Computed values

Q: What does r²SCAN with half a core hole give for an O atom (of a hydroxyl; neighbours Zn at 2.03 Å (which has 4 O), Zn at 2.05 Å (4 O), In at 2.47 Å (6 O); H at 0.968 Å; 0.97 Å from the defect) at interstitial H (charge +1; as a hydroxyl; nearest metals Zn at 2.5 Å, Zn at 2.5 Å, In at 2.8 Å, Zn at 3.4 Å and In at 3.5 Å) in low-density non-crystalline InGaZnO4 (mass density 5.53 g/cm³) (remark: such values missed their lab check; a learned potential made the glass)?
A: The shift of the onset of the O K-edge absorption (relative to the same atom without the defect) is 2.41 eV and the shift of the centroid of the O K-edge absorption (relative to the same atom without the defect) is 1.42 eV.